DFT results

SrAgTeF (102) surface (#129); RPBE (remark: relaxed again to a volume 10% larger than its try's); adsorption energy of C by RPBE 5.64 eV
AgZn2Al (R-3m), (10-14) surface; RPBE (remark: relaxed again to a volume 8% larger than its try's); adsorption energy of C by RPBE 2.87 eV
LuYRh8B8 (001) surface (#115); RPBE; adsorption energy of C by RPBE 2.09 eV
DyPt4In4 (0001) surface (#194); RPBE; adsorption energy of C by RPBE 4.174 eV; adsorption energy of CH3 by RPBE 0.76 eV; adsorption energy of C less that of CH3 by RPBE 3.41 eV
Cu3NbTe2Se2 (110) surface (#35); RPBE (remark: relaxed again to a volume 12% larger than its try's); adsorption energy of C by RPBE 4.27 eV
In2GeSe (110) surface (#122); RPBE (remark: relaxed again to a volume 9% larger than its try's); adsorption energy of C by RPBE 3.84 eV
ScPd2Ga (110) surface (#225); RPBE; adsorption energy of C by RPBE 2.473 eV; adsorption energy of CH3 by RPBE 0.94 eV; adsorption energy of C less that of CH3 by RPBE 1.53 eV
Nb3W2Mo4 (0001) surface (#164), slab: large; RPBE; adsorption energy of C by RPBE 1.49 eV; adsorption energy of O by RPBE -1.15 eV; adsorption energy of C less that of O by RPBE 2.64 eV
bcc Fe (110) surface; RPBE; adsorption energy of C by RPBE 1.30 eV; adsorption energy of O by RPBE -0.75 eV; adsorption energy of C less that of O by RPBE 2.047 eV
Mo2Ga2C (10-10) surface (#194), slab: large; RPBE; adsorption energy of C by RPBE 2.67 eV; adsorption energy of O by RPBE -0.64 eV; adsorption energy of C less that of O by RPBE 3.30 eV
CdGa4Sb4Se (R3m), (11-20) surface; RPBE (remark: relaxed again to a volume 9% larger than its try's); adsorption energy of C by RPBE 4.34 eV
LiBaP (10-10) surface (#194); RPBE; adsorption energy of C by RPBE 3.66 eV
NbPd2Zn (001) surface (#123); RPBE; adsorption energy of C by RPBE 2.938 eV; adsorption energy of CH3 by RPBE 1.14 eV; adsorption energy of C less that of CH3 by RPBE 1.80 eV
PrNi5B2 (100) surface (#123); RPBE; adsorption energy of C by RPBE 1.45 eV